Crystal  Symmetry  Method  Remark  Magnetic moment [μB per atom]
Mo2VTe6  C2/m  optB88-vdW  -  0.18
Na2MnSnTe4  P-4  r2SCAN  doubtful: it relaxed to a cell whose proportions differ from the given one's by over 8%  0.00